Q: What does r²SCAN give for Ce1 O4 Ta1 (No. 14)?
A: The mean atomic volume is 13.0 Å³/atom.

Q: What does r2SCAN+U give for ordered MnGa1.5Al0.5O4 (No. 166)?
A: The mean atomic volume is 10.6 Å³/atom.

Q: What does r²SCAN give for Fe6 Ge1 Sb4 Ta5 (No. 82)?
A: The mean atomic volume is 16.2 Å³/atom.

Q: What does r²SCAN give for Ge1 Ni1 O4 (No. 65)?
A: The mean atomic volume is 9.0 Å³/atom.

Task: estimate the r²SCAN result for LaMg2VN4 (P3121).
Answer: mean atomic volume 13.6 Å³/atom

Q: What does r2SCAN+rVV10 give for Ge2 O6 Sb1 (No. 162)?
A: The mean atomic volume is 10.6 Å³/atom.

Q: What does r²SCAN give for Cu3 O19 Ta7 (No. 176)?
A: The mean atomic volume is 11.7 Å³/atom.

Q: What does r²SCAN give for LiAlSi7As2 (P63mc)?
A: The mean atomic volume is 20.9 Å³/atom.

Q: What does r²SCAN give for B4 Hg1 N4 (No. 187)?
A: The mean atomic volume is 11.5 Å³/atom.

Task: estimate the r²SCAN result for Be4MoO7 (P63mc).
Answer: mean atomic volume 9.1 Å³/atom

Task: estimate the r2SCAN+U result for Mo1 O1 (No. 131).
Answer: mean atomic volume 14.3 Å³/atom

Q: What does r²SCAN give for Au2 Ba1 Sn1 Te4 (No. 20)?
A: The mean atomic volume is 35.0 Å³/atom.